DFT results

Pd₅SnSe₂ (I4/mmm); r2SCAN+rVV10; volume: 18 Å³ per atom
Cu₂CoSiO₅ (P2₁); r2SCAN+U; volume: 11 Å³ per atom
zincblende MgS; HSE06 hybrid DFT; calculated least direct gap: 4.59 eV
KGaSb₄ (Pnma); HSE06 hybrid DFT; net moment: 0.0 μB per atom
CaTi₄N₆ (Cmcm); HSE06 hybrid DFT; calculated band gap: 1.1 eV
Y₃As₂Te (C2/m); r2SCAN with the coupling to phonons; Sommerfeld coefficient γ in r2SCAN: 5.07 mJ/(mol K²)
Nd₃CuGa₃ (C2/m); r2SCAN meta-GGA; density: 7.03 g/cm³; energy above competing phases: 16 meV/atom; states at Fermi level: 0.56 per eV per atom
LiNi4O5 (I4/m), (310) surface; r2SCAN meta-GGA; work function: 4.6 eV
Nb₂RuAl₃ (P6₃/mmc); r2SCAN meta-GGA; resistivity at 300 K: 47 μΩ cm
Hg₂ZnTe₃ (Cc), temperature: 300; Boltzmann equation in PET-MAD, on a structure that the potential relaxed and DFT didn't; share of the lattice thermal conductivity that is tunnelling between modes at 300 K by the Boltzmann equation in a learned potential: 8.08 %; share of the heat-carrying phonons' scattering that is by four-phonon collisions at 300 K by the Boltzmann equation in a learned potential: 29.1 %; free path beyond which half of the heat is carried at 300 K by the Boltzmann equation in a learned potential: 86.6 nm; lattice thermal conductivity along a at 300 K by the Boltzmann equation in a learned potential: 1.16 W/(m K); lattice thermal conductivity along b at 300 K by the Boltzmann equation in a learned potential: 0.81 W/(m K); lattice thermal conductivity along c at 300 K by the Boltzmann equation in a learned potential: 1.25 W/(m K)
CdSbS₂Br (C2/m); HSE06+D3; calculated least direct gap: 2.44 eV; density: 5.34 g/cm³; energy above competing phases: -16 meV/atom
Fe8Co (I4/mmm); GGA-PBEsol; mean spin polarisation of a current that phonons alone scatter: 35 %; largest spin polarisation along any direction of a current that phonons alone scatter: 36 %; size of the mean spin polarisation of a current that phonons alone scatter: 35 %; phonon-limited resistivity at 300 K along the best direction: 7.02 μΩ cm
Hg₃Te₂Br₂ (I2₁3); DD-r2SCANH with spin-orbit coupling; calculated band gap: 2.7 eV [lab value: band gap = 2.7 eV (cubic)]
GeS₂ (I-42d); r2SCAN meta-GGA; net moment: 0.0 μB per atom
Ba3Sn2P4 (P21/c); perturbation theory (r2SCAN); electronic permittivity, as AMSET was given it: 8.9
(101) Mg₅Rh₆Ge surface (Immm); r2SCAN meta-GGA; work function: 4.0 eV